First-principles data

r2SCAN+rVV10 predicts that Pnma Sr2Si(100) on P63/mmc CaIn2P2(0001) has a work of separation of 1.59 J/m², a shortest distance across of 2.49 Å and an interface dipole of -2.50 eV.
r2SCAN+rVV10 predicts that Cu(111) on C(111) (diamond structure) (remark: this method failed its lab check) has a work of separation of 1.37 J/m², a work of adhesion (at most twice the metal's surface energy) of 1.37 J/m² and a contact angle of 105 degrees. Measurements on Cu on C (graphite) find a work of adhesion of 0.315 J/m² (liquid metal, contact angle).
r2SCAN+rVV10 gives a cubic SrTl(111)/hexagonal AgCoO₂(0001) junction (remark: this method failed a lab check: work of separation) a work of separation of 3.53 J/m².
r2SCAN+rVV10 gives a hexagonal LaCu₂(0001)/orthorhombic AuSn₄(001) junction a work of separation of 2.15 J/m², a shortest distance across of 2.56 Å and a contact potential of 0.04 eV.